Computed values

Within r²SCAN, Ru2IrGa4 (I4/mmm) is found to have an elastic stiffness constant C11 of 320 GPa, an elastic stiffness constant C12 of 131 GPa, an elastic stiffness constant C13 of 135 GPa, an elastic stiffness constant C33 of 312 GPa, an elastic stiffness constant C44 of 105 GPa and an elastic stiffness constant C66 of 98.3 GPa. YTi2Al5 (No. 139) was studied in r²SCAN, where its E_form equals -0.43 eV per atom.